Computed values

| crystal | symmetry | system | theory | workfunction [eV] |
|---|---|---|---|---|
| cubic ScAg2Al | Fm-3m, No. 225 | (111) facet, outermost layer half a layer of Ag, subsurface Al | r²SCAN | 4.1 |